First-principles data

When Mo substituting for Ti (site 2 of 2) in LiTi2O4 in Imm2 (1 in 10) is calculated with PBE, the density of electronic states g(E) within roughly 0.4 eV on either side of the Fermi level is 0.207 states/eV per atom, the spin polarization near the Fermi level is 0.92 %, the net spin magnetization integrated over the cell is 1.116 μB and the largest local spin magnetic moment μ_spin is 0.929 μB.
When Se-site As (site 1 of 2) in ordered In₀.₂₅Ga₀.₇₅Se₀.₅S₀.₅ in P3m1, trigonal (1 out of 8) is calculated with PBE (remark: doubtful: it includes the strain energy of another functional's geometry), the ΔE_sub is 1.59 eV.